Calculated properties

DFT-PBE gives rubidium fluoroborate (space group #216) a density ρ of 2.62 g/cm^3, a decomposition energy (negative if stable) of 28 meV per atom and a crystal binding energy relative to isolated atoms of 4.94 eV atom⁻¹.
r²SCAN+rVV10 predicts that SnSrCs<sub>2</sub>Te<sub>4</sub> (space group #121) has a density ρ of 4.91 g/cm^3, a decomposition energy (negative if stable) of 37 meV per atom and a crystal binding energy relative to isolated atoms of 3.26 eV atom⁻¹.